First-principles data

Within DFT-r2SCAN, RaGeO3 [R-3m] is found to have a ρ_calc of 8.38 g/cm3, an energy relative to the most stable decomposition products of 114 meV atom⁻¹ and an atomisation energy per atom of 5.10 eV/atom.